In9Er7O24 [R-3], U: 5, valence: 3 by r²SCAN+U, with Er³⁺ and U = 5 eV => energy position of the topmost occupied 4f state from r²SCAN+U -2.3 eV, energy position of the first unoccupied 4f state from r²SCAN+U 5.8 eV
SrNd2Te4 [P2/m], (111) surface by r²SCAN+rVV10 (remark: 4f levels left out) => VBM depth below vacuum 5.18 eV
monoclinic wolframite-type WCuO4 by r²SCAN+U => ΔEf -1.73 eV per atom; vs experiment: WCuO4 (P-1): formation enthalpy -1105 kJ/mol (298 K)
Zn2SnGeN4 [Pc] by r²SCANh => magnetic moment per atom 0.00 Bohr magnetons per atom